Simulation summary

* α-In₂Se₃-prototype Al₂Te₃ bilayer (top layer fourfold side down, bottom layer fourfold side up) sliding from AcBbA BcCaB to AcBbA CaAbC, stacking written from the bottom layer up, anion sites capitalized: rev-vdW-DF2 (remark: not checked against measurements; sensitive to the choice of valence shells; a change to the β form may be easier than sliding) barrier to relative in-plane translation of the layers 19.46 meV per unit cell, barrier height per unit area along the sliding path 1.340 meV Å⁻²